gas-phase reaction SbF2 → SbF + F
functional: a collision-limit estimate on PBE0-D3(BJ)
remark: not checked against measurements
log10 of an upper bound on the high-pressure rate constant in s⁻¹ at 200 °C: -31.8
log10 of an upper bound on the high-pressure rate constant in s⁻¹ at 300 °C: -23.5
log10 of an upper bound on the high-pressure rate constant in s⁻¹ at 400 °C: -17.6

gas-phase reaction B(OH)3 → B(OH)2 + OH
functional: a collision-limit estimate on CCSD(T)//PBE0-D3(BJ)
remark: not checked against measurements
log10 of an upper bound on the high-pressure rate constant in s⁻¹ at 200 °C: -48.9
log10 of an upper bound on the high-pressure rate constant in s⁻¹ at 300 °C: -37.1
log10 of an upper bound on the high-pressure rate constant in s⁻¹ at 400 °C: -28.8

gas-phase reaction SbH2Me → SbH2 + Me
functional: a collision-limit estimate on ωB97M(2)//PBE0-D3(BJ)
remark: not checked against measurements
log10 of an upper bound on the high-pressure rate constant in s⁻¹ at 200 °C: -9.3
log10 of an upper bound on the high-pressure rate constant in s⁻¹ at 300 °C: -4.6
log10 of an upper bound on the high-pressure rate constant in s⁻¹ at 400 °C: -1.3

gas-phase reaction WF3 → WF2 + F
functional: a collision-limit estimate on ωB97M-V//PBE0-D3(BJ)
remark: not checked against measurements; spin-orbit coupling is treated only roughly; a ground state's spin is unsure
log10 of an upper bound on the high-pressure rate constant in s⁻¹ at 200 °C: -41.2
log10 of an upper bound on the high-pressure rate constant in s⁻¹ at 300 °C: -31.3
log10 of an upper bound on the high-pressure rate constant in s⁻¹ at 400 °C: -24.4

gas-phase reaction CuCl(PF3) → CuCl + PF3
functional: a collision-limit estimate on ωB97M(2)//PBE0-D3(BJ)
remark: not checked against measurements
log10 of an upper bound on the high-pressure rate constant in s⁻¹ at 200 °C: -1.6
log10 of an upper bound on the high-pressure rate constant in s⁻¹ at 300 °C: 1.8
log10 of an upper bound on the high-pressure rate constant in s⁻¹ at 400 °C: 4.2

gas-phase reaction Sb(NMe2)3 → Sb(NMe2)2 + NMe2
functional: a collision-limit estimate on ωB97M(2)//PBE0-D3(BJ)
remark: not checked against measurements
log10 of an upper bound on the high-pressure rate constant in s⁻¹ at 200 °C: -6.0
log10 of an upper bound on the high-pressure rate constant in s⁻¹ at 300 °C: -1.4
log10 of an upper bound on the high-pressure rate constant in s⁻¹ at 400 °C: 1.8

the gas-phase reaction CoCp(CO)(OH2) → CoCp(OH2) + CO
functional: a collision-limit estimate on r²SCAN-D4//PBE0-D3(BJ)
remark: not checked against measurements; a ground state's spin is unsure
log10 of an upper bound on the high-pressure rate constant in s⁻¹ at 200 °C: -3.2
log10 of an upper bound on the high-pressure rate constant in s⁻¹ at 300 °C: 0.4
log10 of an upper bound on the high-pressure rate constant in s⁻¹ at 400 °C: 2.9

the gas-phase reaction PEtCl2 → PCl2 + Et
functional: a collision-limit estimate on ωB97M(2)//PBE0-D3(BJ)
remark: not checked against measurements
log10 of an upper bound on the high-pressure rate constant in s⁻¹ at 200 °C: -12.4
log10 of an upper bound on the high-pressure rate constant in s⁻¹ at 300 °C: -6.8
log10 of an upper bound on the high-pressure rate constant in s⁻¹ at 400 °C: -2.9